Formula  Symmetry  System  Theory  Remark  Result
4H-SiC  P6₃mc  defect pair of interstitial O and interstitial H (Oᵢ–Hᵢ), in its lowest form at each charge  DD-r2SCAN  not checked against measurements  lowest principal value of the elastic dipole (positive if it expands the crystal) (charge -1, Fermi level at the valence band top) 9.1 eV; middle principal value of the elastic dipole (positive if it expands the crystal) (charge -1, Fermi level at the valence band top) 13.6 eV; highest principal value of the elastic dipole (positive if it expands the crystal) (charge -1, Fermi level at the valence band top) 32.8 eV
monoclinic HfO2  P21/c  N on O's site, in its lowest form at each charge  HSE06 hybrid DFT  the supercell may bias an open shell's anisotropy; not checked against measurements  lowest principal value of the elastic dipole (positive if it expands the crystal) (charge +4, Fermi level at the valence band top) 2.7 eV; middle principal value of the elastic dipole (positive if it expands the crystal) (charge +4, Fermi level at the valence band top) 13.3 eV; highest principal value of the elastic dipole (positive if it expands the crystal) (charge +4, Fermi level at the valence band top) 19.3 eV
diamond cubic Si  Fd-3m  interstitial As, in the lowest form on its migration path  r2SCAN meta-GGA  this method missed its lab check  lowest principal value of the elastic dipole (positive if it expands the crystal) (charge -1, Fermi level at the valence band top) 3.5 eV; middle principal value of the elastic dipole (positive if it expands the crystal) (charge -1, Fermi level at the valence band top) 6.0 eV; highest principal value of the elastic dipole (positive if it expands the crystal) (charge -1, Fermi level at the valence band top) 23.5 eV